With RPBE//r2SCAN+rVV10, we obtain for the reaction In-O-H* + HfCl4 → In-O-HfCl3* + HCl (next cycle's ligand exchange; following O-H* + InMe3 → O-InMe2* + CH4 and then O-InMe2* + H2O → O-InMe(OH)* + CH4 and then O-InMe(OH)* + H2O → O-In(OH)2* + CH4; the grafted In is bonded to one O and one OH of the surface) on α-cristobalite SiO$_2$(101) surface with a single-silanol density of 4.9 nm⁻² (1.63 nm² surface cell) (remark: r2SCAN+rVV10 missed its lab check on barriers) an activation barrier (from the adsorbed state) of 1.15 eV, a transition-state energy (relative to the separated reactants) of 0.46 eV, a reverse barrier (from the adsorbed products) of 0.03 eV and an overall barrier (largest rise from any state to a later one, desorption included) of 1.15 eV.
With rev-vdW-DF2//r2SCAN+rVV10, we obtain for the reaction H2(g) + Cl* → H* + HCl(g) (exchange with a surface group; the two bonds swap partners) at a surface Si atom on Cl-covered Si(001)-2×1, strained by −3.0% in its plane (2.22 nm² cell) (remark: not checked against measurements) an activation barrier (from the adsorbed state) of 2.04 eV, a transition-state energy (relative to the separated reactants) of 2.00 eV and a reverse barrier (from the adsorbed products) of 1.43 eV.
With HSE06-D3(BJ)//r2SCAN+rVV10, we obtain for the reaction Ru(dmbd)(CO)2* + H2 → Ru(dmbd)(CO)2(H2) (which leaves the surface) on amorphous Al$_2$O$_3$ slab with a coverage of 7.2 OH nm⁻², holding the Ru(dmbd)(CO)$_2$ fragment left when Ru(dmbd)(CO)$_3$ loses CO (1.11 nm² supercell) (remark: not checked against measurements; one patch of a glass that a learned potential made; the slab has a lower form) an activation barrier (from the adsorbed state) of 0.75 eV, a transition-state energy (relative to the separated reactants) of 0.62 eV, a reaction energy (from the separated reactants to the adsorbed products) of 0.03 eV, a reaction energy (from the separated reactants to the separated products) of 0.85 eV and a desorption energy of the gaseous product of 0.82 eV.
Calculations on the reaction GaCl3(g) + H* → GaCl2* + HCl(g) (exchange with a surface group; the two bonds swap partners) at a surface Ge atom next to Ge on Si(001)-(2×1)-H surface (2.36 nm² surface cell) with HSE06-D3(BJ)//r2SCAN+rVV10 (remark: not checked against measurements) yield an activation barrier (from the adsorbed state) of 1.10 eV, a transition-state energy (relative to the separated reactants) of 0.26 eV, a reverse barrier (from the adsorbed products) of 0.82 eV and an overall barrier (largest rise from any state to a later one, desorption included) of 1.10 eV.
Calculations on the etch step (*Ge)3GeH + H2(g) → (*Ge)2GeH2 + *GeH (H2 breaking the Ge-Ge back bond) on Ge(111) surface with each topmost Ge atom bonded to one H atom (1.25 nm² surface cell) with rev-vdW-DF2//r2SCAN+rVV10 (remark: r2SCAN+rVV10 missed its lab check on barriers) yield an activation barrier (from the adsorbed state) of 2.64 eV, a transition-state energy (relative to the separated reactants) of 2.61 eV and a reverse barrier of 1.49 eV.
With r2SCAN+rVV10, we obtain for the reaction N-H* + Ru(tmm)(CO)3 → N-Ru(CO)3(tmm·H)* (Ru(tmm)(CO)3 = tricarbonyl(trimethylenemethane)ruthenium) on a-Si$_3$N$_4$ with 4.3 NH$_2$/nm² and 4.3 NH/nm² (1.16 nm² supercell) (remark: this method missed its lab check on barriers; its edge-sharing tetrahedra may be unusually reactive; one patch of a glass that a learned potential made; the adsorbed and transition states count from slightly different forms of the surface; the reference surface relaxed to a lower form; the saddle may be that of another motion; the slab has a lower form) an activation barrier (from the adsorbed state) of 1.06 eV.
Calculations on the reaction NMe3 → C3H8N* + H* (by C-H scission, with the H going to the surface's N; NMe3 = trimethylamine) on pristine (100) surface of TiN (1.16 nm² supercell) with rev-vdW-DF2//r2SCAN+rVV10 (remark: r2SCAN+rVV10 missed its lab check on barriers) yield an activation barrier (from the adsorbed state) of 1.48 eV and a transition-state energy (relative to the separated reactants) of 0.51 eV.
Calculations on the reaction Zr-O + H2O → Zr-OH + H-O of one molecule with one Zr-O bond in Zr$_2$Al$_2$O$_7$ glass (one representative bond, d(Zr–O) = 2.06 Å, forming ∠Zr–O–Zr = 111° and 121°, attacked Zr bound to 8 O, leaving O to 3 Zr) with r2SCAN on r2SCAN+rVV10 geometries (remark: barely checked against measurements; a learned potential made the glass; other bonds change too; probably about 0.2 eV too low, to judge by coupled cluster on molecules; the search is unsure in glasses with a metal; the highest of 2 saddles; includes the molecule's move from another atom, where it may react more easily; the attacked bond doesn't fully break; a higher saddle may lie on the way) yield an activation barrier (from the molecule's lowest state beside the bond) of 1.23 eV.